| formula | symmetry | case | theory | ionization potential [eV] |
|---|---|---|---|---|
| RbBeCl3 (rubidium beryllium chloride) | Cmc21 | (0 1 0) face, 13.7-Å-thick slab | GGA-PBEsol | 6.80 |